harmonic transition-state theory on RPBE//rev-vdW-DF2 run on MoF2(a) → MoF(a) + F(a) on the Si-terminated (110) face of Mo3Si finished: log10 k_fwd (s⁻¹) at 200 °C = 11.5, log10 k_fwd (s⁻¹) at 300 °C = 11.6, log10 k_fwd (s⁻¹) at 400 °C = 11.8, log10 of the reverse rate constant in s⁻¹ at 300 °C, per site at unit coverages = 6.9
r²SCAN run on amorphous In-Ga-Zn-O (In:Ga:Zn = 2:3:1), O vacancy (charge +1; the missing O was bonded to 1 In and 2 Ga; nearest metals Ga at 1.8 Å, Ga at 2.0 Å, In at 2.3 Å, Ga at 3.4 Å and Zn at 3.6 Å) (remark: not checked against measurements; a learned potential made the glass; this form is never the stable one in HSE06) finished: standard deviation of the full EPR spectrum due to In, Ga and H hyperfine splittings = 79.3 mT, square root of the second central moment of the full EPR spectrum due to In, Ga and H hyperfine interactions without the nucleus contributing most = 19.1 mT, fractional spin participation ratio in a supercell of approximately 170 atoms = 0.041
DD-RSH-CAM run on sellaite (magnesium fluoride), P interstitial defect (P_{i}) (remark: a lower state may be missing; an unsure finite-size correction; the host's gap may be too wide; this method missed its lab check) finished: E(5+/3+) - E_VBM = 6.26 eV, E_CBM - E(5+/3+) = 7.94 eV
r²SCAN+rVV10 run on amorphous Ta2O5 with 4.7 OH per nm², MoCl5 adsorbed on a full inhibitor layer of acetylacetone (enol) (bound by Hacac + OH* → C5H7O2* + H2O; 3.1 per nm²), less one molecule per cell,, 1.27 nm² cell (remark: one patch of a glass that a learned potential made; the slab has a lower form) finished: d(Cl_ads–H_surf), shortest = 2.46 angstrom, d(Mo_ads–O_surf), shortest = 2.14 angstrom, precursor Mo height relative to the top of the undisturbed layer (highest heavy atom) = -1.8 angstrom, net molecular charge in the adsorbed state (Bader partitioning) = -0.18 e
r²SCAN run on a-InGaO (In:Ga = 1:2), Ga atom (bonded to 4 O; 2.41 Å from the defect) at an O vacancy holding two H (charge +2; as one H on metal and a hydroxyl; the missing O was bonded to 4 Ga; nearest metals Ga at 1.8 Å, Ga at 2.0 Å, Ga at 2.2 Å, Ga at 2.2 Å and Ga at 3.3 Å) (remark: not checked against measurements; a learned potential made the glass; without the cell's charged background, about 0.2 eV higher per unit of positive charge; with the core hole its sign may differ) finished: ΔEB(Ga 1s, initial state) with respect to the pristine-film Ga average = 0.74 eV, initial-state Ga 1s core-level binding energy shift relative to the same atom in the defect-free structure = 0.38 eV
r²SCAN+rVV10 run on hydrogen-passivated silicon (001) 2×1 surface at −1.5% strain parallel to the surface, neutral Ge atom on Si's site, in-plane supercell area 2.29 nm² (remark: this method missed its lab check) finished: E(layer 6) − E(layer 9) = 0.00 eV
r²SCAN run on a-InGaO (In:Ga = 1:1), O atom (bonded to 2 In and 1 Ga at 1.95 to 2.14 Å), sample 1, generated by quenching, no defect introduced (remark: such values missed their lab check; a learned potential made the glass) finished: nuclear quadrupole coupling constant C_Q of ¹⁷O = 4.05 MHz, quadrupole asymmetry parameter η = 0.35
LAK on r²SCAN geometries run on amorphous In-Ga-Zn-O (In:Ga:Zn = 3:1:2), In atom (bonded to 5 O at 2.07 to 2.28 Å), sample 4, generated by quenching, no defect introduced (remark: such values missed their lab check, which had only other elements; a learned potential made the glass) finished: C_Q(¹¹⁵In) = -294 MHz
rev-vdW-DF2//r²SCAN+rVV10 run on Si(111), with one H on each top Si atom, etch step (*Si)Si(OH)3 + H2O(g) → *SiH + Si(OH)4(g) (H2O breaking the last Si-Si back bond; once the site has reacted with 2 H2O), 1.15 nm² cell (remark: r2SCAN+rVV10 missed its lab check on barriers; may include the relief of strain in an etched pit) finished: activation energy of the reverse reaction starting from the adsorbed products = 2.52 eV
B3LYP-D4/C-PCM run on third intermediate in the aqueous cleavage of the Si-N bond of Si(NH2)3-N(SiH3)2 (a cluster model of silicon nitride) by HF2⁻ with NH4⁺, 3 further explicit waters, etchant at 1 mol/L, its parts already together, associative path; at this point: adduct finished: r(Si–N_leaving) = 1.842 angstrom
LDA run on wurtzite Ga0.75Sc0.25N with O on 6.25% of the anion sites and compensating vacancies on 2.08% of the cation sites, stress-free, one quasi-random Ga35Sc12N45O3 cell, single domain (remark: not checked against measurements) finished: piezoelectric tensor component e33 = 1.60 C m⁻², piezoelectric tensor component e31 = -0.63 C m⁻², piezoelectric tensor component e15 = -0.30 C m⁻², thin-film piezoelectric stress constant e31,f (clamped) = -1.40 C m⁻²
PBEsol run on O segregant at the Al-terminated Ir(111)/α-Al2O3(0001) coincidence interface, one solute per 0.77 nm² of interface, lattice-matched at 3:1 surface cells with a 30° twist, mismatch strain of -1.1% and -1.1% taken up by Al2O3 (remark: the same calculation in r2SCAN missed its lab check; an idealized interface, with no sites tried inside the Al2O3; the cell's two interfaces act on each other across the thin layer) finished: Rice-Wang strengthening energy per solute atom (positive = strengthening, negative = embrittling), solute remaining on the Al2O3 surface = 0.60 eV
r²SCAN+rVV10 run on rutile TiO2, (001) film clamped to the lattice of WO2, space group I-4 (remark: not checked against measurements) finished: strain energy with respect to the stress-free structure = 206.2 meV per formula unit, mean biaxial stress (negative if compressive) = 10.7 GPa, epitaxial strain (biaxial, positive if tensile) = 6.62 %
r²SCAN on r²SCAN+rVV10 geometries run on (101) surface of α-cristobalite SiO2 with a single-silanol density of 4.9 nm⁻², adsorbed product of the step O-Sn(NMe2)3* + H → O-Sn(NMe2)2(NMeCH2)* + H2 (earlier: Sn(NMe2)4 binds at O-H and loses NMe2 as HNMe2), at a coverage of 0.61/nm² (remark: the product may have lower forms) finished: adsorbate-induced vacuum level shift relative to the adsorbate-free surface = -0.79 eV
PBEsol run on wz-AlN:Ca,Sn with 8.33% Ca and 8.33% Sn as percentages of all cation sites, unstressed single-domain crystal, disorder represented by a single Al40Ca4Sn4N48 quasirandom cell (remark: not checked against measurements) finished: piezoelectric tensor component e33 = 1.57 C m⁻², piezoelectric tensor component e31 = -0.65 C m⁻², piezoelectric tensor component e15 = -0.40 C m⁻², thin-film piezoelectric stress constant e31,f (clamped) = -1.23 C m⁻²
PBEsol run on Al monomer on Pd(111) finished: closest Pd separation at the diffusion saddle point (lowest-barrier hop) = 2.30 angstrom, height above the topmost atom of the clean surface at the saddle point of the lowest-barrier hop = 1.70 angstrom, QTAIM (Bader) charge at the saddle point of the lowest-barrier hop = 1.22 e, size of the adatom's Hirshfeld spin moment at the activated state of the easiest hop = 0.00 Bohr magnetons
r²SCAN run on MnP-type NiSi(010) / rock-salt TiN(001) junction, sequence from the lowest layer up, 5:16 near-coincidence of surface cells, strains within 2.4%, 3° rotation between one crystal's close-packed rows and the next's (remark: this method missed its lab check; an idealized interface; a lower structure may exist) finished: Wad (TiN on NiSi) = 1.25 J m-2
HSE06-D3(BJ)//r²SCAN+rVV10 run on amorphous InGaZnO4 surface bearing 6.9 OH groups per nm², full inhibitor layer of aniline (bound by aniline + OH* → C6H6N* + H2O), inhibitor coverage 4.3 nm⁻² (molecules), 1.16 nm² cell (remark: r2SCAN+rVV10 missed its lab check on layers' densities and losses; one patch of a glass that a learned potential made; sensitive to the site; the slab has a lower form) finished: average energy change of the reaction per molecule = -0.19 eV, reaction energy of putting back the most weakly held molecule = 0.03 eV
CCSD(T)//PBE0-D3(BJ) run on gas-phase reaction PH2(CF3) → PH + CHF3 (remark: not checked against measurements) finished: enthalpy of reaction at 298 K = 170.9 kJ mol⁻¹
r²SCAN+rVV10 on rescaled rev-vdW-DF2 geometries run on H in place of one Si atom 3.0 Å below the Co/Si-terminated CoSi(100) surface, H sits at the side of the vacancy, whose formation is included (remark: the same calculation in rev-vdW-DF2 missed its lab check on pure metals; the slab may have a lower magnetic state; the clean slab may be magnetic) finished: substitution energy (H taken from gaseous ½ H2, Si returned to solid Si) = 2.17 eV
RPBE on rescaled r²SCAN geometries run on cubic RhAl (rhodium aluminide) (Pm-3m), free-standing (110) slab, 0.84 nm thick,, [1-10] transport, 4 ML slab, 300 K (remark: not checked against measurements) finished: ballistic electrical conductance per unit transverse length = 4.82 G₀/nm, specific ballistic conductance Gb/A = 0.437 ×10¹⁵ S/m², ballistic G/A as a fraction of the bulk value = 1.04, electrical conductivity normalized to the bulk value for the same constant relaxation time = 0.821
ωB97M-V/C-PCM//B3LYP-D4 run on Si–O bond cleavage at SiF2-O in the SiF2O(SiH2O) ring (a cluster model of strained SiO2) by HF in aqueous solution, with 3 extra explicit water molecules and 1 M etchant, via an associative route (remark: this method missed its lab check; rough, as its top isn't a saddle) finished: free energy of activation ΔG_act (25 °C, max. rise from reactants or any prior minimum) = 35.5 kJ mol⁻¹, log10 of the per-bond transition state theory rate in s⁻¹ at 25 °C in 1 M etchant = 6.6
harmonic transition-state theory on RPBE//rev-vdW-DF2 run on elementary step SiH3CH2CHCH2* → SiH2CH2CHCH2* + H* on the Si-terminated (011) surface of IrSi (axes b < a < c) (remark: it probably has a faster way to split) finished: log10 of the reverse rate constant in s⁻¹ at 300 °C, per site at unit coverages = -1.5, log₁₀ of the surface reaction probability per collision from the gas phase at 300 °C = -9.5
r²SCAN+rVV10 run on a-SiN:H with 20 at.% H (Si44N62H26 model), reaction Si-N + HF → Si-F + H-N of one molecule with one Si-N bond, at one 1.76 Å bond picked as typical, with the attacked Si bonded to 4 N, and the leaving N to 1 H and 2 Si at angles of 103° and 121° to the bond, at the transition state (remark: the glass is a bond-switching model; the attacked bond doesn't fully break) finished: imaginary frequency (rest of the glass fixed) = 120 1/cm, internuclear distance r between the attacked silicon and the leaving nitrogen = 1.85 angstrom, interatomic distance from the attacked Si center to the F of the reacting molecule = 2.41 angstrom, distance between the attacking molecule's fluorine and the transferring hydrogen = 1.26 angstrom, d(N_leaving–H_transferred) = 1.13 angstrom